Calculated properties

NiPt3O8 (P-3m1) | vdW-DF-C09 | energy of mixing from NiO2 and PtO2 in the P-3m1 structure: 17.76 meV/atom